Simulation summary

Calculations on the reaction O-H* + SiMe3(NHSiMe3) → O-SiMe2(NHSiMe3)* + CH4 (first ligand exchange) on α-cristobalite SiO2(101) with a single-silanol surface concentration of 4.9 × 10¹⁴ cm⁻² (1.63 nm² cell) with rev-vdW-DF2//r2SCAN+rVV10 (remark: r2SCAN+rVV10 missed its lab check on barriers) yield an energy barrier relative to the adsorbed reactants of 1.74 eV, a relative energy of the TS (separated reactants = 0) of 0.85 eV, a reverse activation energy relative to the adsorbed products of 3.08 eV and an overall E_a (max. rise from any state to a later state, incl. desorption) of 1.74 eV.

With r2SCAN+rVV10, we obtain for the etch step (*Si)(*SiH)SiF2 + F(g) → (*SiH)SiF3 + *Si• (F• breaking the Si-Si back bond; once the site has reacted with 1 HF) on Si(110), with one H on each top Si atom (1.25 nm² cell) (remark: this method missed its lab check on barriers; no saddle was found; semilocal DFT tends to lower or remove radicals' barriers) an energy barrier from the start of the reaction path of 0.00 eV.

Calculations on the reaction NH2* + tBuCOOH → O2CtBu* + NH3 (tBuCOOH = pivalic acid) on a-Si3N4 slab terminated by NH2 (4.3 nm⁻²) and NH (4.3 nm⁻²) (1.16 nm² cell) with rev-vdW-DF2//r2SCAN+rVV10 (remark: r2SCAN+rVV10 missed its lab check on barriers; its edge-sharing tetrahedra may be unusually reactive; one patch of a glass that a learned potential made; the slab has a lower form) yield an activation energy from the adsorbed state of 0.78 eV and an E_TS − E(separated reactants) of -0.22 eV.